zinc-blende GaAs in F-43m, O on As's site next to Si on As's site, charge -1, spin 1/2, about C1 symmetry, nucleus: As with 4 Ga at 2.44 to 2.46 Å, 2.46 Å from the atom with the most spin
functional: PBEsol on HSE06 geometries
remark: this charge is never the stable one; the isotropic part lacks core polarization; in a test radical the isotropic part was over 25% off the all-electron value
isotropic part of the ⁷⁵As hyperfine interaction: 71.2 MHz
⁷⁵As anisotropic HFCC (A∥ − A_iso)/2: 12.8 MHz